Simulation summary

With G0W0@ωB97X-D3(BJ)//ωB97X-D3(BJ), we obtain for gaseous Ni(OH)(acac) (name: (acetylacetonato)(hydroxo)nickel) (remark: not checked against measurements) a binding energy of occupied level 37 counted down from the HOMO, degenerate levels counted once of 19.6 eV, a binding energy of occupied level 38 counted down from the HOMO, degenerate levels counted once of 22.9 eV, a binding energy of occupied level 39 counted down from the HOMO, degenerate levels counted once of 24.2 eV, a binding energy of occupied level 40 counted down from the HOMO, degenerate levels counted once of 25.0 eV, a binding energy of occupied level 41 counted down from the HOMO, degenerate levels counted once of 29.2 eV and a binding energy of occupied level 42 counted down from the HOMO, degenerate levels counted once of 31.8 eV.